Simulation summary

| crystal | symmetry | case | method | remark | result |
|---|---|---|---|---|---|
| CrSi(001) slab | P4/nmm | 10.3-Å-thick slab | PET-OMat-S (machine-learned potential) | - | surface energy 3.45 J/m² |
| AlGaS2Se | Cm | neutral V_Al center, supercell size: 30 atoms | DFT (r2SCAN) | doubtful | net spin moment of the cell 1 μB |